First-principles data

tetragonal CdGeAs2 (cadmium germanium arsenide) (space group I-42d, No. 122), temperature: 300, grain: 50 | Boltzmann equation in PET-MAD, on a structure that the potential relaxed and DFT didn't | mean LTC at 300 K (phonon Boltzmann equation, machine-learned force field): 8.27 W/(m·K) | κ_L along the highest-κ_L direction (BTE, MLIP, 300 K): 8.40 W/(m·K) | smallest eigenvalue of κ_lat (ML potential, phonon BTE, T = 300 K): 8.21 W/(m·K) | ratio of maximum to minimum directional lattice thermal conductivity at 300 K from the Boltzmann transport equation with a machine learning interatomic potential: 1.02 | MLIP-BTE average κ_lat at 300 K with no isotope scattering: 8.37 W/(m·K) | average phonon linewidth as a percentage of frequency at 300 K from a BTE calculation with a machine learning potential (MLP): 1.24 % [experimental value: thermal conductivity 4.8 W/(m K) (chalcopyrite, 300 K)]
orthorhombic PdO2 (palladium dioxide) (space group Pnnm, No. 58), temperature: 300 | Boltzmann equation in PET-MAD, on a structure that the potential relaxed and DFT didn't | mean LTC at 300 K (phonon Boltzmann equation, machine-learned force field): 33.75 W/(m·K) | κ_L along the highest-κ_L direction (BTE, MLIP, 300 K): 45.06 W/(m·K) | smallest eigenvalue of κ_lat (ML potential, phonon BTE, T = 300 K): 26.58 W/(m·K) | ratio of maximum to minimum directional lattice thermal conductivity at 300 K from the Boltzmann transport equation with a machine learning interatomic potential: 1.70 | MLIP-BTE average κ_lat at 300 K with no isotope scattering: 35.30 W/(m·K) | average phonon linewidth as a percentage of frequency at 300 K from a BTE calculation with a machine learning potential (MLP): 0.80 %
tetragonal Mg7Ni8O20 (space group I-4, No. 82), temperature: 300 | Boltzmann equation in PET-OMat, on a structure that the potential relaxed and DFT didn't | mean LTC at 300 K (phonon Boltzmann equation, machine-learned force field): 7.74 W/(m·K) | κ_L along the highest-κ_L direction (BTE, MLIP, 300 K): 7.75 W/(m·K) | smallest eigenvalue of κ_lat (ML potential, phonon BTE, T = 300 K): 7.74 W/(m·K) | ratio of maximum to minimum directional lattice thermal conductivity at 300 K from the Boltzmann transport equation with a machine learning interatomic potential: 1.00 | MLIP-BTE average κ_lat at 300 K with no isotope scattering: 7.77 W/(m·K) | average phonon linewidth as a percentage of frequency at 300 K from a BTE calculation with a machine learning potential (MLP): 1.98 %
trigonal CaSi8C8 (space group P-3m1, No. 164), temperature: 300 | Boltzmann equation in PET-MAD, on a structure that the potential relaxed and DFT didn't | mean LTC at 300 K (phonon Boltzmann equation, machine-learned force field): 103.85 W/(m·K) | κ_L along the highest-κ_L direction (BTE, MLIP, 300 K): 130.44 W/(m·K) | smallest eigenvalue of κ_lat (ML potential, phonon BTE, T = 300 K): 50.67 W/(m·K) | ratio of maximum to minimum directional lattice thermal conductivity at 300 K from the Boltzmann transport equation with a machine learning interatomic potential: 2.57 | MLIP-BTE average κ_lat at 300 K with no isotope scattering: 114.91 W/(m·K) | average phonon linewidth as a percentage of frequency at 300 K from a BTE calculation with a machine learning potential (MLP): 0.26 %
monoclinic PbHfO4 (space group P2/m, No. 10), temperature: 300 | Boltzmann equation in PET-MAD, on a structure that the potential relaxed and DFT didn't | mean LTC at 300 K (phonon Boltzmann equation, machine-learned force field): 11.97 W/(m·K) | κ_L along the highest-κ_L direction (BTE, MLIP, 300 K): 14.38 W/(m·K) | smallest eigenvalue of κ_lat (ML potential, phonon BTE, T = 300 K): 9.57 W/(m·K) | ratio of maximum to minimum directional lattice thermal conductivity at 300 K from the Boltzmann transport equation with a machine learning interatomic potential: 1.50 | MLIP-BTE average κ_lat at 300 K with no isotope scattering: 12.01 W/(m·K) | average phonon linewidth as a percentage of frequency at 300 K from a BTE calculation with a machine learning potential (MLP): 1.67 %
tetragonal CdZnO2 (space group P-4m2, No. 115), temperature: 300 | Boltzmann equation in PET-MAD, on a structure that the potential relaxed and DFT didn't | mean LTC at 300 K (phonon Boltzmann equation, machine-learned force field): 19.49 W/(m·K) | κ_L along the highest-κ_L direction (BTE, MLIP, 300 K): 22.34 W/(m·K) | smallest eigenvalue of κ_lat (ML potential, phonon BTE, T = 300 K): 13.80 W/(m·K) | ratio of maximum to minimum directional lattice thermal conductivity at 300 K from the Boltzmann transport equation with a machine learning interatomic potential: 1.62 | MLIP-BTE average κ_lat at 300 K with no isotope scattering: 20.75 W/(m·K) | average phonon linewidth as a percentage of frequency at 300 K from a BTE calculation with a machine learning potential (MLP): 0.98 %
monoclinic Ag2AuRhS4 (space group P2/m, No. 10), temperature: 300 | Boltzmann equation in PET-MAD, on a structure that the potential relaxed and DFT didn't | mean LTC at 300 K (phonon Boltzmann equation, machine-learned force field): 6.10 W/(m·K) | κ_L along the highest-κ_L direction (BTE, MLIP, 300 K): 9.13 W/(m·K) | smallest eigenvalue of κ_lat (ML potential, phonon BTE, T = 300 K): 3.45 W/(m·K) | ratio of maximum to minimum directional lattice thermal conductivity at 300 K from the Boltzmann transport equation with a machine learning interatomic potential: 2.65 | MLIP-BTE average κ_lat at 300 K with no isotope scattering: 6.16 W/(m·K) | average phonon linewidth as a percentage of frequency at 300 K from a BTE calculation with a machine learning potential (MLP): 1.30 %
monoclinic Cs4BeBiAs (space group P21/m, No. 11), temperature: 300 | Boltzmann equation in PET-MAD, on a structure that the potential relaxed and DFT didn't | mean LTC at 300 K (phonon Boltzmann equation, machine-learned force field): 0.32 W/(m·K) | κ_L along the highest-κ_L direction (BTE, MLIP, 300 K): 0.33 W/(m·K) | smallest eigenvalue of κ_lat (ML potential, phonon BTE, T = 300 K): 0.30 W/(m·K) | ratio of maximum to minimum directional lattice thermal conductivity at 300 K from the Boltzmann transport equation with a machine learning interatomic potential: 1.10 | MLIP-BTE average κ_lat at 300 K with no isotope scattering: 0.32 W/(m·K) | average phonon linewidth as a percentage of frequency at 300 K from a BTE calculation with a machine learning potential (MLP): 6.68 %